β-Si3N4(0001) with 6.0 NH2/nm² and 6.0 NH/nm², band of the scissor of NH2 bonded to Si (mixed with the scissor of NH2 bonded to Hf; the lower in wavenumber of 2 such; one mode per cell) at the reacting site before the step N-HfCl(NH2)2* + NH3 → N-Hf(NH2)3* + HCl (earlier: HfCl4 binds at N-H and loses Cl as HCl, then NH3 replaces the grafted group's Cl with NH2, releasing HCl (twice)), 1.5 nm² cell by rev-vdW-DF2 (remark: such values missed their lab check in r2SCAN+rVV10) -> harmonic wavenumber 1482 cm-1
OH-terminated α-Al2O3(0001) with 15.3 bridging OH nm⁻², band of the rock of CH3 bonded to C (mixed with the bend of OH bonded to two Al; 5 modes per cell) at the reacting site after the step Ru(dmbd)(CO)3 → Ru(dmbd)(CO)2* + CO (dmbd = 2,3-dimethylbutadiene), 1.4 nm² cell by rev-vdW-DF2 (remark: such values missed their lab check in r2SCAN+rVV10; the product may have lower forms) -> ω_harm (intensity-weighted mean) 987 cm-1
Mo(110) with no preadsorbed species, band of the symmetric Ru-C stretch of CH2 bonded to C and Ru (one mode per cell) at the reacting site after the step Ru(dmbd)(CO)3 → Ru(dmbd)(CO)2* + CO* (dmbd = 2,3-dimethylbutadiene), 1.1 nm² cell by r2SCAN+rVV10 (remark: such values missed their lab check in r2SCAN+rVV10; the product may have lower forms) -> harmonic wavenumber 386 cm-1
α-cristobalite SiO2(101) slab bearing 4.9 single silanols (≡Si-OH) per square nanometer of surface, band of the rock of CH3 bonded to N (the 3rd highest in wavenumber of 3 such; 4 modes per cell) at the reacting site after the step O-SiMe3* + ZrCp(NMe2)3 → O-Zr(C5H5)(NMe2)2* + SiMe3(NMe2) (earlier: SiMe3(NMe2) binds at O-H and loses NMe2 as HNMe2), 1.6 nm² cell by rev-vdW-DF2 (remark: such values missed their lab check in r2SCAN+rVV10; the product may have lower forms) -> ω_harm (intensity-weighted mean) 1054 cm-1
Si(100)-2×1 saturated with one NH2 and one H per dimer (NH2 groups aligned on one side of the row), band of the wag of NH2 bonded to Si (4 modes per cell) at the reacting site before the step N-H* + MoO2Cl2 → N-MoO2Cl* + HCl, 1.2 nm² cell by rev-vdW-DF2 -> ω_harm (intensity-weighted mean) 523 cm-1
Rh(111) with no preadsorbed species, band of the bend of CH bonded to two C and Co (mixed with the C-C stretch of CH bonded to two C and Co; the 3rd highest in wavenumber of 6 such; 2 modes per cell) at the reacting site after the step CoCp(CO)2 → Co(C5H5)(CO)* + CO*, 1.0 nm² cell by rev-vdW-DF2 (remark: such values missed their lab check in r2SCAN+rVV10; the product may have lower forms) -> ω_harm (intensity-weighted mean) 1036 cm-1
wurtzite GaN [P63mc], Sn on Ga's site next to interstitial F, charge +1, C1 symmetry, local vibrational mode: the 3rd highest of 3, mainly a stretch of Ga-F, in a phonon gap by RPBE at r2SCAN's lattice (remark: its lab check passed, but had no case like this) -> harmonic wavenumber 422 cm-1
germanium (Ge), complex formed by B at a substitutional site and the F interstitial, at the measured lattice, charge 0, Cs symmetry, local vibrational mode: the 3rd highest of 4 by RPBE -> harmonic wavenumber for a supercell of 64 lattice sites with single-k-point sampling 559 cm-1
hydroxylated monoclinic HfO2(001) slab carrying 7.6 bridging OH groups per square nanometer, band of the bend of OH bonded to two Hf (the 2nd highest in wavenumber of 3 such; 3 modes per cell) at the reacting site before the step O-H* + MoO2Cl2 → O-MoO2Cl* + HCl, 1.1 nm² cell by r2SCAN+rVV10 (remark: such values missed their lab check in r2SCAN+rVV10) -> ω_harm (intensity-weighted mean) 721 cm-1, harmonic band position after H → D exchange 550 cm-1
cubic boron arsenide [F-43m, no. 216], complex formed by the As vacancy and the H interstitial, charge +1, C3v symmetry, further mode above the host's phonon bands: the 2nd highest of 2, largest on a B with 3 As as neighbours by DFT (r2SCAN) -> harmonic wavenumber 751 cm-1
zinc-blende GaP [F-43m], N on P's site next to a vacancy of P, charge +3, Cs symmetry, local vibrational mode: the 3rd highest of 3 by PBEsol at r2SCAN's lattice -> harmonic wavenumber for a supercell of 64 lattice sites with single-k-point sampling 408 cm-1
bare a-InGaZnO4, band of the antisymmetric deformation of CH3 bonded to Ga (mixed with the antisymmetric deformation of CH3 bonded to Al; 2 modes per cell) at the reacting site before the step AlMe2* → AlMe* + Me* (earlier: AlMe3 monomer dissociates at its bond to Me), 1.2 nm² cell by r2SCAN+rVV10 (remark: such values missed their lab check in r2SCAN+rVV10; one small patch, and a learned potential made the glass) -> ω_harm (intensity-weighted mean) 1441 cm-1, harmonic band position after H → D exchange 1041 cm-1